GGA-PBE gives AlW₂ (space group P4₂/mnm) (+1% equibiaxial strain in (110), other strain components zero) an average distance from each atom to its closest neighbor of 2.584 Å, a minimum first-shell distance around W of 2.516 Å and a longest W bond length in the first coordination shell of 3.197 Å. GGA-PBE gives TiSiO₄ (space group C2) (+1.5% equibiaxial strain in (100), other strain components zero) an average distance from each atom to its closest neighbor of 1.709 Å, a minimum first-shell distance around Ti of 1.816 Å and a longest Ti bond length in the first coordination shell of 1.830 Å. GGA-PBE gives Al₃PAs₂ (space group I4̄m2) (-2.25% uniaxial deformation along [100], cell otherwise fixed) an average distance from each atom to its closest neighbor of 2.416 Å, a minimum first-shell distance around As of 2.443 Å and a longest As bond length in the first coordination shell of 2.456 Å. r2SCAN+D3(BJ) gives Sc₃B₅N₈ (space group P3m1) (at the lattice parameters of Al₃B₅N₈) an average distance from each atom to its closest neighbor of 1.739 Å and a d_avg (Sc site to first-shell neighbours) of 2.092 Å. r²SCAN gives ZrHf₂SiO₈ (space group C222) (at the lattice parameters of Hf₂ZrTiO₈) an average distance from each atom to its closest neighbor of 1.955 Å and an average nearest-neighbor distance at the 6-coordinate Si site of 1.876 Å. r²SCAN gives PbHfSr₂O₆ (space group I4/m) (at the lattice parameters of Sr₂HfRuO₆) an average distance from each atom to its closest neighbor of 2.109 Å and an average nearest-neighbor distance at the 6-coordinate Pb site of 2.087 Å. GGA-PBE gives Ag6BiSbSe6 (space group R3) (+4.5% shear strain between [11-20] and [1-100]) an average distance from each atom to its closest neighbor of 2.617 Å, a minimum first-shell distance around Ag of 2.586 Å and a longest Ag bond length in the first coordination shell of 3.522 Å. GGA-PBEsol gives NiPt₃Ge₂Si₂ (space group Pm) (shear strain of +3% between the [010] and [100] directions) an average distance from each atom to its closest neighbor of 2.406 Å, a minimum first-shell distance around Ge of 2.421 Å and a longest Ge bond length in the first coordination shell of 2.841 Å. r²SCAN predicts that Ni₃CdCs₄F₁₂ (space group R3̄m) (+3.6% equibiaxial strain in (0001), other strain components zero) has an average distance from each atom to its closest neighbor of 2.278 Å, a minimum first-shell distance around Cd of 2.307 Å and a longest Cd bond length in the first coordination shell of 2.307 Å. GGA-PBEsol gives TaInO₄ (space group P4̄m2) (at the lattice parameters of TiTaO₄) an average distance from each atom to its closest neighbor of 2.003 Å and an average nearest-neighbor distance at the 4-coordinate In site of 2.050 Å. GGA-PBEsol predicts that TiSi (space group Cmmm) (-3% uniaxial deformation along [001], cell otherwise fixed) has an average distance from each atom to its closest neighbor of 2.582 Å, a minimum first-shell distance around Ti of 2.582 Å and a longest Ti bond length in the first coordination shell of 2.753 Å. GGA-PBEsol gives Cr3Si-type AlNb₃ (-3% equibiaxial strain in (001), other strain components zero) an average distance from each atom to its closest neighbor of 2.560 Å, a minimum first-shell distance around Nb of 2.435 Å and a longest Nb bond length in the first coordination shell of 3.138 Å.